Calculated properties

Task: estimate the r²SCAN result for LaAg3Au in P21/m, #11.
Answer: mean Bader atomic volume of lanthanum 22.2 Å^3, mean Bader atomic volume of silver 20.3 Å^3 and mean Bader atomic volume of gold 24.5 Å^3

Task: estimate the r²SCAN result for Y3In2Al in P4/mmm, #123.
Answer: mean Bader atomic volume of yttrium 18.3 Å^3, mean Bader atomic volume of indium 33.5 Å^3 and mean Bader atomic volume of aluminum 30.5 Å^3

Q: What does r²SCAN give for CrPd5Cu4 in P4/mmm, #123?
A: The mean Bader atomic volume of chromium is 10.9 Å^3, the mean Bader atomic volume of palladium is 16.1 Å^3 and the mean Bader atomic volume of copper is 10.9 Å^3.

Task: estimate the r²SCAN result for La2MgIr2 in C2/c, #15.
Answer: mean Bader atomic volume of lanthanum 22.9 Å^3, mean Bader atomic volume of magnesium 8.3 Å^3 and mean Bader atomic volume of iridium 31.5 Å^3

Q: What does r2SCAN+rVV10 give for ZnMo6Te6 in C2, #5?
A: The mean Bader atomic volume of zinc is 15.2 Å^3, the mean Bader atomic volume of molybdenum is 15.3 Å^3 and the mean Bader atomic volume of tellurium is 37.0 Å^3.

Q: What does r2SCAN+U give for NbVO4 in C2221, #20?
A: The mean Bader atomic volume of niobium is 9.0 Å^3, the mean Bader atomic volume of vanadium is 8.2 Å^3 and the mean Bader atomic volume of oxygen is 14.0 Å^3.

Task: estimate the r²SCAN result for Zr5FeSb2 in I4/mcm.
Answer: mean Bader atomic volume of zirconium 17.6 Å^3, mean Bader atomic volume of iron 20.9 Å^3 and mean Bader atomic volume of antimony 30.7 Å^3

Q: What does r²SCAN give for SrCaCuGe2Si in Fmmm, #69?
A: The mean Bader atomic volume of strontium is 18.9 Å^3, the mean Bader atomic volume of calcium is 15.1 Å^3, the mean Bader atomic volume of copper is 19.9 Å^3, the mean Bader atomic volume of germanium is 27.3 Å^3 and the mean Bader atomic volume of silicon is 25.3 Å^3.

Task: estimate the r²SCAN result for MoCr2MnB4 in Pmm2, #25.
Answer: mean Bader atomic volume of molybdenum 12.3 Å^3, mean Bader atomic volume of chromium 8.9 Å^3, mean Bader atomic volume of manganese 9.1 Å^3 and mean Bader atomic volume of boron 8.0 Å^3

Q: What does r²SCAN give for CaMgPdGa2 in Imm2, #44?
A: The mean Bader atomic volume of calcium is 14.7 Å^3, the mean Bader atomic volume of magnesium is 6.8 Å^3, the mean Bader atomic volume of palladium is 29.4 Å^3 and the mean Bader atomic volume of gallium is 25.0 Å^3.

Task: estimate the r2SCAN+rVV10 result for Sr2PdBi2 in C2/m, #12.
Answer: mean Bader atomic volume of strontium 21.2 Å^3, mean Bader atomic volume of palladium 27.2 Å^3 and mean Bader atomic volume of bismuth 40.9 Å^3

Task: estimate the r²SCAN result for Sr2Pd3Sn in R-3m, #166.
Answer: mean Bader atomic volume of strontium 18.5 Å^3, mean Bader atomic volume of palladium 23.6 Å^3 and mean Bader atomic volume of tin 24.1 Å^3

Task: estimate the r²SCAN result for Y4PtGa12 in Im-3m, #229.
Answer: mean Bader atomic volume of yttrium 15.5 Å^3, mean Bader atomic volume of platinum 24.3 Å^3 and mean Bader atomic volume of gallium 19.0 Å^3

Task: estimate the r²SCAN result for URuB4 in Cmmm.
Answer: mean Bader atomic volume of uranium 16.6 Å^3, mean Bader atomic volume of ruthenium 13.4 Å^3 and mean Bader atomic volume of boron 7.8 Å^3

Task: estimate the r²SCAN result for Y3CuSe6 in P21/m.
Answer: mean Bader atomic volume of yttrium 15.1 Å^3, mean Bader atomic volume of copper 13.6 Å^3 and mean Bader atomic volume of selenium 28.9 Å^3

Q: What does r2SCAN+U give for InMoO4 in P21/c, #14?
A: The mean Bader atomic volume of indium is 11.7 Å^3, the mean Bader atomic volume of molybdenum is 9.6 Å^3 and the mean Bader atomic volume of oxygen is 12.7 Å^3.